DFT results

r2SCAN predicts that ScV6Ge4Si2 [P6/mmm] has a calculated density of 6.05 g cm⁻³, an E_coh per atom of 4.85 eV atom⁻¹ and a DOS at the Fermi level of 0.26 per eV per atom. r2SCAN+rVV10 gives Ag2TcCl6 [R-3] a calculated density of 4.33 g cm⁻³, a ΔE vs. competing phases of -30 meV per atom and an E_coh per atom of 3.22 eV atom⁻¹.